DFT results

According to PET-OMat-S (machine-learned potential), LaNi<sub>2</sub>Ge<sub>2</sub> (#139) (uniaxial [001] strain of +1%) (remark: without LO-TO splitting) has a highest zone-center phonon of 233 cm-1. According to DFT-PBE, YCrAsS (#129) has a density of states within about 0.2 eV of the Fermi level of 0.250 states/eV per atom and a largest spin moment on one atom of 2.905 μB. According to DFT-PBEsol, CuNi<sub>3</sub> (#221) (remark: doubtful) has a density of states within about 0.2 eV of the Fermi level of 1.171 states/eV per atom and a spin polarisation near the Fermi level of -56.00 %. At the HSE06@PBE level, WS2 (P63/mmc) (-2.4% biaxial strain in the (0001) plane) shows a calculated band gap of 1.39 eV. In the lab, unstrained WS2 (P63/mmc) shows a band gap of 1.4 eV (bulk, indirect). According to MACE-MPA-0 (machine-learned potential), ordered Hf<sub>0.4</sub>Zr<sub>0.6</sub>O<sub>2</sub> (#139) (remark: without LO-TO splitting) has a highest zone-center phonon of 690 cm-1. According to PBE+U, rhombohedral LaFeO3 (R-3c) has a lattice constant a of 5.632 Å and a lattice constant c of 13.55 Å. According to DFT-r2SCAN, TiO<sub>2</sub> (titanium dioxide) (#194) (remark: doubtful) has a hole mass (harmonic mean over directions) of 1.478 m_e. In the lab, TiO2 (anatase, I41/amd) shows a hole mass of 0.8 m_e (298 K). At the revPBE+D3(BJ) level, MgAgAuSn (#216) (remark: doubtful) shows a mean Fermi velocity of 9.049 10⁵ m/s. According to DFT-PBE, SrZn<sub>2</sub>N<sub>2</sub> (#164) has an electron effective mass of 0.07 m_e. According to GLLB-SC, Ti<sub>3</sub>Pt<sub>3</sub>Ge<sub>2</sub>Si (#119) (+4.5% (001) biaxial strain) (remark: doubtful) has an electron effective mass of 0.50 m_e. At the DFT-PBE level, Ba2Cr2Ir4Ge3 (Cmcm) shows a formation energy of -0.14 eV/atom. At the DFT-PBE level, Ba2TiSnO6 (P4/mmm) (-3% biaxial strain in the (001) plane) shows an energy relative to the unstrained cell of 25.73 meV/atom and a mean in-plane stress, positive in tension of -10.40 GPa.